Simulation summary

cubic ScNiCuGa (F-43m, #216) was studied in r²SCAN, where its nearest neighbours (Ni–Ga) equals 2.63 Å, its nearest neighbours (Sc–Cu) equals 2.63 Å and its nearest neighbours (Sc–Ni) equals 2.63 Å. Within r²SCAN, tetragonal Nb2VMo3 (P4/mmm, #123) is found to have a nearest neighbours (V–Mo) of 2.70 Å and a nearest neighbours (Nb–Mo) of 2.77 Å. rhombohedral BaPH (R3m, #160) was studied in r²SCAN, where its nearest neighbours (P–H) equals 1.44 Å and its nearest neighbours (Ba–H) equals 2.86 Å. Within r²SCAN, Li3U3VSe8 (R-3m) is found to have a nearest neighbours (V–Se) of 2.70 Å, a nearest neighbours (Li–Se) of 2.81 Å and a nearest neighbours (U–Se) of 2.86 Å.